Formula, Symmetry, Case, Functional, Electron affinity [eV]
LaFAt2, "R3m, No. 160", "2D form, 1-layer slab", r²SCAN+D3(BJ), 3.50
WO2Cl2, "Cc, No. 9", "2D form, 3 layers thick", rVV10, 6.00
CsLiTlBi(11-20) slab, "R3m, No. 160", 7.3 Å thick film, DFT (PBEsol), 2.76
TlI3(010) slab, "Pnma, No. 62", 12.4 Å thick film, DFT (PBEsol), 4.45
Al4P2AsSb(11-20) slab, "P3m1, No. 156", 4.0 Å thick film, DFT (PBEsol), 3.83
Al2BP3(100) slab, "Imm2, No. 44", 7.2 Å thick film, HSE06 hybrid DFT, 4.46
SiSn(001) slab, "I2_13, No. 199", "3.6 Å slab, dangling bonds saturated with H", HSE06 hybrid DFT, 2.94
CsBr, -, "film, in (10-10) orientation,, about 13 Å thick, with thallium in place of the outermost cesium", HSEsol, 1.95
MgLu2TiO6(010) slab, "P2_1/c, No. 14", 8.3 Å thick film, r²SCAN+rVV10, 2.79
BaMgAsH, P3m1, "(11-20) surface, 6.8 Å film", DFT (PBEsol), 2.90
Sc2InAlN4(110) slab, "P4/mmm, No. 123", 6.7 Å thick film, DFT (PBEsol), 3.58
MgC2(100) slab, "P4_2/mnm, No. 136", 3.9 Å thick film, HISS, 2.83